With r2SCAN, we obtain for PtSeSn (space group P213, cubic) a wavenumber ν̃ of the most intense IR line of 161 1/cm, a maximum IR mode intensity of 299 km/mol, a sum of infrared (IR) band intensities of 648 km/mol and a highest LO frequency of the IR-active modes of 207 1/cm. With r2SCAN+rVV10 and r2SCAN, we obtain for BiOPSr4 (space group I4mm, tetragonal) a wavenumber ν̃ of the most intense IR line of 331 1/cm, a maximum IR mode intensity of 1167 km/mol, a sum of infrared (IR) band intensities of 3642 km/mol and a highest LO frequency of the IR-active modes of 366 1/cm.